Calculated properties

amorphous InGaZnO4 of low density (5.24 g/cm³), Zn atom (bonded to 4 O; 2.70 Å from the defect) (the lower in coupling of 2 such) at interstitial H (charge +1; as a hydroxyl; nearest metals Zn at 2.7 Å, Zn at 2.7 Å, Zn at 2.7 Å, Zn at 3.5 Å and In at 3.8 Å) by HSE06 on r2SCAN geometries (remark: such values missed their lab check; a learned potential made the glass) => nuclear quadrupole coupling constant C_Q of ⁶⁷Zn -23.9 MHz
Ni(CO)$_4$_ad on the NiAl(110) facet terminated by both Al and Ni and already bearing CO at a surface density of 6.4 nm⁻², 0.94 nm² cell by rev-vdW-DF2 (remark: this method missed its lab check on clean surfaces; it binds differently on the clean surface) => adsorption energy difference from the bare surface (positive if weaker) 0.21 eV
amorphous In-Ga-Zn oxide (In:Ga:Zn = 1:3:6), O atom (bonded to 3 Ga at 1.91 Å), defect-free, quenched sample 3 by HSE06 on r2SCAN geometries (remark: such values missed their lab check; a learned potential made the glass) => ¹⁷O quadrupolar coupling constant C_Q 5.82 MHz
Os (space group P6$_3$/mmc), free-standing 2.12 nm diameter [2-1-10] nanowire, 69 atoms per repeat by PBEsol on rescaled r2SCAN geometries (remark: this method missed its lab check on elements' work functions) => work function Φ 5.22 eV
amorphous In-Ga-Zn-O (In:Ga:Zn = 2:2:1), O atom (bonded to 2 In and 1 Ga at 1.85 to 2.15 Å), defect-free, quenched sample 6 by LAK on r2SCAN geometries (remark: such values missed their lab check; a learned potential made the glass) => ¹⁷O quadrupolar coupling constant C_Q 2.50 MHz
gas-phase ion-pair formation e⁻ + Si(OH)(OtBu) → Si(OH)⁺ + OtBu⁻ + e⁻ by CCSD(T)//ωB97X-D3(BJ) (remark: not checked against measurements) => thermodynamic threshold (T = 0 K) 9.67 eV
Ga-Zn-O in the amorphous phase (Ga:Zn at. ratio 5:1), O atom (bonded to 2 Ga and 1 Zn at 1.82 to 2.00 Å), defect-free, quenched sample 1 by r2SCAN (remark: such values missed their lab check; a learned potential made the glass) => ¹⁷O quadrupolar coupling constant C_Q 5.45 MHz, quadrupole asymmetry parameter η 0.33
clean Ru(0001) surface, Cl atom (bonded to Al) of intact adsorbed AlCl3, coverage 0.99 per nm² by r2SCAN ΔSCF on r2SCAN+rVV10 geometries (remark: not checked against measurements; at best metastable, as a reacted form is lower) => chemical shift of the chlorine 2p3/2 binding energy relative to chlorine bonded to aluminum in AlCl$_3$ vapour, corrected by adding the work function of the adsorbate-free surface -3.17 eV, initial-state contribution to the Cl 2p3/2 core-level shift relative to Cl bonded to Al in gas-phase AlCl$_3$, with the work function of the adsorbate-free surface added -1.08 eV, Cl 2p3/2 core-level shift minus its initial-state part, both relative to Cl bonded to Al in gas-phase AlCl$_3$ and with the adsorbate-free surface work function added -2.09 eV
[ReO$_2$(O$_2$)(OH)(H$_2$O)](aq), roughly octahedral, singlet, ligand bound by 2 O; ligand, in any protonation state: peroxide by ωB97M-V/SMD//B3LYP-D4 with no outer waters => lowest Wiberg bond order from Re to the ligand's O 0.56, highest Wiberg bond order from Re to the ligand's O 0.76, min. WBI(Re=O) 1.57, largest Wiberg index of the Re–oxido bonds 1.69, Wiberg bond index (WBI) between Re and the hydroxo ligand 0.81, Wiberg bond order between Re and coordinated water 0.16
gas-phase dissociative electron attachment e⁻ + Mo(EtCp)(CO)(NO) → Mo(EtCp)(CO)⁻ + NO by B2GP-PLYP-D3(BJ)//ωB97X-D3(BJ) (remark: not checked against measurements; a ground state's spin is unsure; spin-contaminated; an electronic state is unsure) => thermodynamic threshold (T = 0 K) 3.27 eV
MoSi2 (space group I4/mmm), W migration by the vacancy mechanism, on Mo's site, paired with a vacancy of Mo, rich limits set by the pure elements or spontaneous vacancies, ignoring other compounds by RPBE on r2SCAN geometries (remark: the same calculation in r2SCAN missed its lab check; may not be converged with the cell's size; a structure wasn't relaxed in its final electronic state; diffusion in real samples may be far faster) => activation energy of diffusion with equilibrium vacancies, Mo-rich 9.79 eV, activation energy of diffusion with equilibrium vacancies, Si-rich 8.41 eV
the reaction cyclo[CCH2CH2CHCCHCH2CH]* → cyclo[CCCH2CH2CCHCH2CH]* + H* on Ir(111) by r2SCAN+rVV10//rev-vdW-DF2 (remark: not checked against measurements) => reaction energy for separately adsorbed reactants and products -0.42 eV